{"compound": "orthorhombic NiNbTa", "space_group": "Fmmm, No. 69", "system": "(110) slab, slab thickness = 8.4 Å", "method": "r²SCAN", "average DOS within approximately ±0.2 eV of the Fermi level [states/eV per atom]": 0.968}
{"compound": "Rb2AgRhCl6", "space_group": "Fm-3m", "system": "(110) surface, 10.5 Å film", "method": "HSE12s", "calculated bandgap [eV]": 2.18}
{"compound": "HfTa4Si3", "space_group": "I4/mcm", "system": "(101) surface, 4.5 Å film", "method": "r2SCAN+SOC", "work function φ [eV]": 4.12}
{"compound": "rhombohedral LaGaO3", "space_group": "R-3c", "system": "Eu substituting for La, 1 in 8", "method": "DD-RSH-CAM", "calculated HOMO-LUMO gap [eV]": 6.805, "net μ_spin per cell [Bohr magnetons]": 6, "maximum site-projected spin moment [Bohr magnetons]": 5.997}